Calculated properties

According to PET-OMAD-S (machine-learned potential), Nb₂Li₂Se₃S (P3m1) (remark: without LO-TO splitting) has a highest zone-center phonon frequency of 364 cm-1.

According to r2SCAN+D3(BJ), C₂₂H₂₅Br₂NO₂S₂Ge (P1̄) (remark: without LO-TO splitting) has a highest zone-center phonon frequency of 3210 cm-1.

At the DFT (PBEsol) level, Co₂RuTa (P4/mmm) (uniaxial strain ∥ [100]: +2.4%) (remark: without LO-TO splitting) shows a highest zone-center phonon frequency of 240 cm-1.

At the Stillinger-Weber (force field) level, Zn₄HgSe₄Te (R3m) (remark: without LO-TO splitting) shows a highest zone-center phonon frequency of 329 cm-1.